{"formula": "Ru-substituting Al at the [001] symmetric tilt Σ5 (310) grain boundary in CsCl-type RuAl", "case": "substituting on the most compressed Ru site, one antisite atom per 0.84 nm²", "xc": "r2SCAN", "remark": "not checked against measurements", "segregation energy from a substitutional site in bulk RuAl (negative if bound) [eV]": 1.06}